With r²SCAN, we obtain for B trapped at a vacancy of Al in TiAlN2 (I41/amd) (B next to 3 N, one Ti atom moved from its own site to a site of Al) a B vibrational energy ħω (lowest of three modes, frozen host lattice) of 76 meV, an intermediate ħω of the three localized B modes in a rigid host lattice of 100 meV and an energy of the highest of the three local vibrational modes of B in a frozen host lattice of 106 meV.

With r²SCAN, we obtain for B at a vacancy trap on the C sublattice of CTa2 (P-3m1) (B adjacent to 6 Ta) a B vibrational energy ħω (lowest of three modes, frozen host lattice) of 84 meV, an intermediate ħω of the three localized B modes in a rigid host lattice of 90 meV and an energy of the highest of the three local vibrational modes of B in a frozen host lattice of 90 meV.

Calculations on B at a vacancy trap on the N sublattice of NTa2 (P-31m) (most stable of the nonequivalent N vacancy sites, B neighboring 6 Ta) with r²SCAN yield a B vibrational energy ħω (lowest of three modes, frozen host lattice) of 90 meV, an intermediate ħω of the three localized B modes in a rigid host lattice of 91 meV and an energy of the highest of the three local vibrational modes of B in a frozen host lattice of 91 meV.